orthorhombic CsNb$_{2}$HO$_{5}$ in Pna2$_{1}$ (gap: HSE06, wavelength: 589, thickness: 500) was studied in DFT (r2SCAN), where its calculated Kane energy at the minimum direct band gap equals 0.00 eV.
Within DFT (r2SCAN), hexagonal Li$_{3}$As in P6$_{3}$/mmc is found to have a calculated Kane energy at the minimum direct band gap of 4.38 eV and a calculated energy of the absorption threshold above the fundamental gap of 1.43 eV.
Within DFT (r2SCAN), monoclinic ZnIn$_{2}$S$_{4}$ in P2$_{1}$/m is found to have a calculated Kane energy at the minimum direct band gap of 2.40 eV and a calculated energy of the absorption threshold above the fundamental gap of 0.20 eV.
trigonal Mg$_{5}$BeP$_{4}$ in P$\bar{3}$m1 was studied in DFT (r2SCAN), where its calculated Kane energy at the minimum direct band gap equals 0.03 eV.
BaSn2S5 in Pccn was studied in r2SCAN+rVV10, where its calculated Kane energy at the minimum direct band gap equals 0.56 eV.
KNaAu2H6 in P4/m was studied in DFT (r2SCAN), where its calculated Kane energy at the minimum direct band gap equals 2.22 eV.
Within DFT (r2SCAN), monoclinic KGa$_{2}$H$_{2}$Te in Cm is found to have a calculated Kane energy at the minimum direct band gap of 11.06 eV and a calculated energy of the absorption threshold above the fundamental gap of 0.02 eV.
hexagonal B$_{2}$S$_{3}$ in P6$_{3}$/m was studied in r2SCAN+rVV10, where its calculated Kane energy at the minimum direct band gap equals 1.34 eV.
tetragonal BaS$_{2}$ in I4/mcm (gap: HSE06, wavelength: 589, thickness: 500) was studied in DFT (r2SCAN), where its calculated Kane energy at the minimum direct band gap equals 0.00 eV.
Within r2SCAN+rVV10, tetragonal Cs$_{2}$PdBr$_{4}$Cl$_{2}$ in I4/mmm is found to have a calculated Kane energy at the minimum direct band gap of 0.00 eV.
Within DFT (r2SCAN), Ruddlesden-Popper Sr$_{2}$TiO$_{4}$ in I4/mmm is found to have a calculated Kane energy at the minimum direct band gap of 0.00 eV.
Within r2SCAN+rVV10, hexagonal Rb$_{2}$Zn$_{2}$AsP in P$\bar{6}$m2 is found to have a calculated Kane energy at the minimum direct band gap of 2.26 eV.